Calculated properties

formula  space group  functional  result  expt.
Cu4ZrSi2  P42/mnm, no. 136  r²SCAN  density ρ 7.10 g/cc; signed distance to the hull of all other phases (positive above) -24 meV/atom; E_coh 4.76 eV per atom; Fermi-level density of states 0.33 per eV per atom  -
CdBe4Te5  I-4m2  r2SCAN+rVV10  density ρ 5.32 g/cc; signed distance to the hull of all other phases (positive above) 34 meV/atom; E_coh 3.38 eV per atom  -
Bi8MgCa15I8  Pc, no. 7  r2SCAN+rVV10  density ρ 4.98 g/cc; signed distance to the hull of all other phases (positive above) 23 meV/atom; E_coh 3.43 eV per atom  -
Pd3Cl8  R-3m, no. 166  r²SCAN  density ρ 3.79 g/cc; E_coh 2.63 eV per atom; Fermi-level density of states 0.645 per eV per atom  -
Ag3DyTe3  R-3, no. 148  r2SCAN+rVV10  density ρ 7.61 g/cc; signed distance to the hull of all other phases (positive above) 11 meV/atom  -
Hf3WC4  R-3m  r²SCAN  density ρ 13.43 g/cc; E_coh 7.98 eV per atom; Fermi-level density of states 0.207 per eV per atom  -
ZnInGeAs3  Cm  r2SCAN+rVV10  density ρ 5.47 g/cc; signed distance to the hull of all other phases (positive above) 26 meV/atom; E_coh 3.17 eV per atom  -
Mo7OsPr4Li4O32  P1, no. 1  r2SCANh  density ρ 5.33 g/cc; signed distance to the hull of all other phases (positive above) 39 meV/atom  -
zircon-type LuVO4  I41/amd  r²SCAN  density ρ 6.29 g/cc; signed distance to the hull of all other phases (positive above) -195 meV/atom; E_coh 6.64 eV per atom  density = 6.266 g/cm³ (zircon-type, single crystal, 296 K, X-ray density, single-crystal X-ray diffraction)
chalcopyrite AlAgTe2  -  r2SCAN+rVV10  density ρ 5.35 g/cc; signed distance to the hull of all other phases (positive above) -32 meV/atom; E_coh 3.38 eV per atom  -
CsBa20O20  Cmmm  r2SCAN+rVV10  density ρ 5.60 g/cc; signed distance to the hull of all other phases (positive above) 37 meV/atom; E_coh 5.22 eV per atom; Fermi-level density of states 0.03 per eV per atom  -
RuNiSbTe3  P21, no. 4  r²SCAN  density ρ 8.29 g/cc; signed distance to the hull of all other phases (positive above) 88 meV/atom; E_coh 3.62 eV per atom; Fermi-level density of states 0.23 per eV per atom  -
KLaYPt6  P-3m1  r²SCAN  density ρ 13.59 g/cc; signed distance to the hull of all other phases (positive above) 35 meV/atom; E_coh 5.68 eV per atom; Fermi-level density of states 0.61 per eV per atom  -
L12 Al3Hf  -  PBEsol  density ρ 6.47 g/cc; signed distance to the hull of all other phases (positive above) 28 meV/atom; Fermi-level density of states 0.42 per eV per atom  Al3Hf (I4/mmm): density = 6.31 g/cm³ (X-ray)
CrMgO4  Cmcm, no. 63  r2SCAN+U  density ρ 3.22 g/cc; signed distance to the hull of all other phases (positive above) -82 meV/atom  -
Al2Ni3Te2  R-3m, no. 166  PBEsol  density ρ 6.86 g/cc; signed distance to the hull of all other phases (positive above) 38 meV/atom; Fermi-level density of states 0.23 per eV per atom  -